At the r2SCAN+rVV10 level, SrTiO3 (perovskite, 4 f.u.) with 1 Bi-for-Sr and 1 Na-for-Sr substitutions (lowest-energy configuration found, zero stress, space group Pm) (remark: not checked against measurements) shows an effective number of nearest neighbors around Na of 9.2, a Δr_max(Na) from the ideal site of 0.25 angstrom, an average length of the bonds to bismuth of 2.342 angstrom, a min. Bi bond length of 2.245 angstrom, an effective number of nearest neighbors around Bi of 5.2 and a Δr_max(Bi) from the ideal site of 0.51 angstrom. At the r2SCAN+rVV10 level, Ruddlesden-Popper Sr2TiO4 with 2 La_Sr + 2 Na_Sr in a supercell of 4 formula units (lowest arrangement found, stress-free, space group Cmm2) (remark: not checked against measurements) shows an effective number of nearest neighbors around Na of 7.9, a Δr_max(Na) from the ideal site of 0.15 angstrom, an average length of the bonds to strontium of 2.636 angstrom, a min. Sr bond length of 2.393 angstrom, an effective number of nearest neighbors around Sr of 8.5 and a Δr_max(Sr) from the ideal site of 0.09 angstrom.